crystal  system  functional  remark  result
amorphous HfO2 with 6.7 OH per nm²  reaction O-H* + HfI4 → O-HfI3* + HI at a full inhibitor layer of (dimethylamino)trimethylsilane (bound by SiMe3(NMe2) + H* → SiC3H9* + C2H7N; 2.5 per nm²), 1.19 nm² cell  r²SCAN+rVV10  one patch of a glass that a learned potential made  r‡(H–I) for the reacting atoms 1.87 angstrom; r‡(Hf–O) for the reacting atoms 1.91 angstrom; r‡(O–H) for the reacting atoms 1.34 angstrom; r‡(Hf–I) for the reacting atoms 3.93 angstrom
methylated amorphous SiO2 (a model of SiOCH), with 2.8 Si-CH3 and 1.4 OH per nm²  reaction O-H* + SiH2I2 → O-SiH2I* + HI at a full inhibitor layer of (dimethylamino)trimethylsilane (bound by SiMe3(NMe2) + H* → SiC3H9* + C2H7N; 0.7 per nm²), 1.45 nm² cell  r²SCAN+rVV10  one patch of a glass that a learned potential made; the slab may have a lower form  r‡(H–I) for the reacting atoms 2.32 angstrom; r‡(Si–O) for the reacting atoms 1.85 angstrom; r‡(O–H) for the reacting atoms 1.00 angstrom; r‡(Si–I) for the reacting atoms 2.84 angstrom